## Au transport along the coincidence interface of Rh(111) with α-Al₂O₃(0001), Al-terminated, 3:1 surface unit cells, twist angle 30°, in-plane strain in Al₂O₃ of -2.2% and -2.2%
r²SCAN results
remark: this method missed its lab check; an idealized interface; the cell's two interfaces act on each other across the thin layer
energy of the substitutional Au above the most stable state of Au there: 0.00 eV
energy of the pair of substitutional Au and a vacancy on Rh sites above the most stable state of Au there: 0.83 eV

## grain boundary diffusion of Au along the Σ5 (310)[001] symmetric tilt grain boundary in fcc Rh
PBEsol results
remark: the same calculation in r2SCAN missed its lab check
energy of the substitutional Au above the most stable state of Au there: 0.00 eV
energy of the pair of substitutional Au and a vacancy on Rh sites above the most stable state of Au there: 1.19 eV
energy of the Au interstitial or interstitialcy above the most stable state of Au there: 1.11 eV